First-principles data

hydroxylated cubic bixbyite In2O3(111) (3.4 bridging OH/nm²), surface In atom (bonded to 5 O; 1.5 Å below the adsorbate-free surface's top heavy atom) beside the adsorbed product of the step O-H* + Si2Cl6 → O-Si(SiCl3)Cl2* + HCl (SiCl3 = trichlorosilyl), 0.56 nm⁻² coverage
functional: HSE06 ΔSCF on r²SCAN+rVV10 geometries
remark: its lab check passed, but had no case like this; the product may have lower forms
In 3d5/2 binding energy shift relative to the substrate peak: 0.53 eV